DFT results

AgNCS (P21/m) by rev-vdW-DF2 => electron band mass 0.58 m0
Ti2V2C3N (R-3m), neutral vacant vanadium site, calculated in a cell of 32 atoms by DFT (PBEsol) => electronic density of states near the Fermi level (within about 0.4 eV) 0.330 states/eV per atom